Calculated properties

When PtF$_6$ + 1,3-CHD thermal ALD of Pt on an Pt(111) substrate (doses: 10 Pa for 2 s then 100 Pa for 10 s, with 5 s purges, chd: 1,3-cyclohexadiene) is calculated with a mean-field microkinetic model on rev-vdW-DF2 (worse than guessing on published processes) (remark: this model missed its lab check; no growth of Pt, with solid C favoured; that may be false, as this functional puts deposition too far uphill), the net per-cycle Pt growth at 300 °C is 0.00 atoms/nm² and the net per-cycle Pt growth at 400 °C is 0.00 atoms/nm². We ran a mean-field microkinetic model on rev-vdW-DF2 (worse than guessing on published processes) on thermal ALD of PtSi on Si-terminated PtSi(011) (axes b < a < c) from PtCl2(CO)2, then SiCl4, then H2 (doses: 10 Pa for 2 s then 100 Pa for 10 s then 100 Pa for 10 s, with 5 s purges) (remark: this model missed its lab check; growth from the precursor alone may be false; the model has no sink for the precursor's carbon, so any that stays limits growth; some by-products' volatility is assumed; saturation is unsure, as dense layers rebuild the surface; no growth of PtSi; that may be false, as this functional puts deposition too far uphill) and found that its net per-cycle Pt growth at 100 °C is 0.00 atoms/nm² and its net per-cycle Si growth at 100 °C is 0.00 atoms/nm².